CsCuBr3 (cesium copper tribromide) (P6_3/mmc, #194) was studied in HSE06, where its largest atomic spin magnetic moment equals 0.453 Bohr magnetons.
Y2Co3RuGe4 (P-4m2, #115) was studied in PBEsol+SOC, where its largest atomic spin magnetic moment equals 0.467 Bohr magnetons and its largest absolute orbital contribution to an atom's magnetic moment equals 0.023 Bohr magnetons.